Simulation summary

When Zr4Sc2C3 [C2/m, no. 12] is calculated with r2SCAN, the mean nearest-neighbour (NN) distance of scandium for a coordination number of 3 is 2.319 Å and the mean nearest-neighbour (NN) distance of zirconium for a coordination number of 3 is 2.283 Å.